Simulation summary

Task: estimate the GGA-PBE result for neutral antisite S on the Se sublattice in Hg2 S3 Se1 Zn2 (No. 25) (simulation box of 32 atoms).
Answer: average outward displacement of the defect's nearest neighbors -0.086 Å and largest displacement of a host atom 0.105 Å

Q: What does DFT-LDA give for MgAl4 (P-1)?
A: The DOS near E_F (about ±0.2 eV) is 0.379 states/eV per atom.

Task: estimate the PBE+D4 result for the (11-20) surface of ordered Ga0.2Al0.8P (No. 160) (film thickness 3.9 Å).
Answer: ionization potential 6.23 eV

Q: What does GGA-PBE give for the (110) surface of Co (Fm-3m) (7.5 Å film)?
A: The average distance from each atom to its closest neighbor is 2.375 Å, the z_max − z_min of the slab's atomic positions is 5.951 Å and the shortest interatomic distance d_min is 2.362 Å.